Be on Si's site next to interstitial H in 4H-SiC (space group P63mc) (4H polytype, charge 0, spin 1/2, on the quasi-cubic site of Si, about C1 symmetry, nucleus: Si with 4 C at 1.87 to 1.92 Å, 1.87 Å from the atom with the most spin) was studied in PBEsol on HSE06 geometries (remark: the isotropic part lacks core polarization), where its ²⁹Si isotropic hf coupling (A_xx + A_yy + A_zz)/3 equals 10.5 MHz and its axial component b of the ²⁹Si hyperfine tensor (A∥ = a + 2b) equals -1.05 MHz.